{"compound": "Pb2Si3C3Sn2", "space_group": "R3m, #160", "system": "at 12 GPa", "method": "PBEsol", "D(E) averaged from about 0.2 eV below to about 0.2 eV above EF [states/eV per atom]": 0.271}